DFT results

LiLuMg12Se13S (P3m1), gap: G0W0, wavelength: 589, thickness: 500 by G₀W₀@r²SCAN -> calculated target G0W0 bandgap for the scissors-shifted spectrum 1.59 eV, quasi-particle gap from single-shot GW 1.59 eV
Mg19BeSe20 (P3m1), gap: G0W0, wavelength: 589, thickness: 500 by G₀W₀@r²SCAN -> calculated target G0W0 bandgap for the scissors-shifted spectrum 1.69 eV, quasi-particle gap from single-shot GW 1.69 eV
CaMg2P2 (P-3m1) by G₀W₀@r²SCAN -> calculated target G0W0 bandgap for the scissors-shifted spectrum 2.63 eV, quasi-particle gap from single-shot GW 2.63 eV
ordered Ga0.5Al0.5Sb (I-42d) by G₀W₀@r²SCAN -> calculated target G0W0 bandgap for the scissors-shifted spectrum 1.55 eV, quasi-particle gap from single-shot GW 1.55 eV
HfSi (F-43m) by G₀W₀@r²SCAN -> calculated target G0W0 bandgap for the scissors-shifted spectrum 0.51 eV, quasi-particle gap from single-shot GW 0.51 eV
Dy2Se3 (Pnma) by G₀W₀@r²SCAN (remark: 4f levels left out) -> calculated target G0W0 bandgap for the scissors-shifted spectrum 1.44 eV, quasi-particle gap from single-shot GW 1.44 eV
zinc-blende Ge0.5Si0.5 by G₀W₀@r²SCAN -> calculated target G0W0 bandgap for the scissors-shifted spectrum 1.26 eV, quasi-particle gap from single-shot GW 1.26 eV; vs experimental value: Ge0.5Si0.5 (alloy, amorphous): optical gap 1.43 eV (film, hydrogenated a-Si,Ge:H, about 50 at.% Ge, magnetron sputtered, Tauc plot)
perovskite SrHfS3, gap: G0W0, wavelength: 248, thickness: 500 by G₀W₀@r²SCAN -> calculated target G0W0 bandgap for the scissors-shifted spectrum 2.67 eV
NaGaSb4 (F222) by G₀W₀@r²SCAN -> calculated target G0W0 bandgap for the scissors-shifted spectrum 1.03 eV, quasi-particle gap from single-shot GW 1.03 eV